{"compound": "amorphous-phase InGaZnO4", "system": "In atom (bonded to 5 O; 3.38 Å from the defect) at an O vacancy holding one H (charge -1; as H on metal; the missing O was bonded to 2 In and 1 Ga; nearest metals Ga at 2.1 Å, Ga at 2.3 Å, In at 2.6 Å, In at 2.8 Å and In at 3.5 Å)", "method": "DFT (r2SCAN)", "remark": "such values missed their lab check, which had only other elements; a learned potential made the glass; it may ionize in a larger cell; metals trap two of the electrons, and in HSE06 such forms are almost never as stable as charge +1", "¹¹⁵In C_Q [MHz]": -240, "quadrupolar asymmetry parameter ηQ": 0.22}